According to HSE06, F6NaRb2Zn [I4/mmm, #139] (in the K2NaZnF6 lattice) has a lowest optical phonon at the zone centre (negative if imaginary) of -434.1 cm⁻¹.